* Sn3Si4C5 (space group P3m1): r²SCAN density 4.688 g/cm³, mean distance to the nearest neighbour 1.961 Å, lattice constant a 3.285 Å, lattice constant c 20.03 Å, mean distance from the Sn site to its first shell of neighbours 2.872 Å
* carbon diselenide (CSe2) (space group P42/mnm): LAK calculated smallest direct gap 2.587 eV
* magnesium tin sulfide (Mg2SnS4) (space group I-42m), +3.6% equibiaxial strain in (100): r²SCAN energy relative to the unstrained cell 7.385 meV/atom, mean in-plane stress, positive in tension 1.272 GPa
* ordered Ge0.5Sn0.5VC (space group I-4m2): HISS volume 16.7 Å³/atom
* rubidium vanadium nitride (RbVN2) (space group Fd-3m), fixed CsVN2 cell: PET-MAD-S 1.6 (machine-learned potential) shear modulus (Hill average) 40.92 GPa, Young's modulus (Hill average) 107.9 GPa, elastic constant C11 129.7 GPa, elastic constant C12 83.30 GPa, elastic constant C44 59.80 GPa, Poisson's ratio (Hill average) 0.318
* Hf2TiRu (space group P4/mmm), +0.75% biaxial strain in the (001) plane: TPSS density of states within about 0.2 eV of the Fermi level 1.326 states/eV per atom, mean Fermi velocity 2.901 10⁵ m/s, energy relative to the unstrained cell 1.093 meV/atom, mean in-plane stress, positive in tension 1.649 GPa
* MgZn3Hg2S2Se4 (space group Cm): r²SCAN mean distance from the Hg site to its 4 nearest neighbours 2.640 Å
* intermetallic RhLiZnGa (space group Pm), +0.75% strain applied along the [001] axis: MVS density of states within about 0.2 eV of the Fermi level 0.268 states/eV per atom